Simulation summary

[GW (G0W0 from PBE)] HfO8Zr3 [#115], uniaxial [110] strain of -3%: computed smallest direct gap = 5.656 eV
[DFT (PBE)] GeSe4Sn, nanosheet: computed smallest direct gap = 0.421 eV
[HSE06 hybrid DFT] Li2O3Ti [#15]: computed smallest direct gap = 4.070 eV
[GW (G0W0 from PBE)] Al2InP3 [#156]: computed smallest direct gap = 2.844 eV